Computed values

- amorphous InGaZnO4 with a low mass density of 4.75 g cm⁻³, O atom (bonded to 1 In, 1 Ga and 2 Zn; 2.98 Å from the defect) at an O vacancy holding one H (charge -1; as H on metal; the missing O was bonded to 2 In and 1 Zn; nearest metals In at 1.4 Å, In at 2.4 Å, Zn at 2.6 Å, Ga at 3.1 Å and In at 3.7 Å): LAK on r²SCAN geometries (remark: such values missed their lab check; a learned potential made the glass; metals trap two of the electrons, and in HSE06 such forms are almost never as stable as charge +1) ¹⁷O quadrupolar coupling constant C_Q 2.22 MHz